DFT results

When Cs2CaGeCl6 [Fm-3m, #225] is calculated with WC, the formation enthalpy is -2.0 eV/atom.